InGaZnO$_{4}$ in a low-density amorphous state at 5.53 g/cm³, O atom (bonded to 2 In and 1 Zn; 3.57 Å from the defect) at an O vacancy (charge 0; the missing O was bonded to 2 Ga and 3 Zn; nearest metals Zn at 1.7 Å, Ga at 1.7 Å, Ga at 2.3 Å, Zn at 2.4 Å and Zn at 2.5 Å) by r2SCAN meta-GGA (remark: not checked against measurements; a learned potential made the glass; with the core hole its sign may differ) -> initial-state O 1s binding-energy shift (relative to its element's mean in the defect-free film) -0.27 eV, initial-state O 1s binding-energy shift (relative to the same atom without the defect) 0.18 eV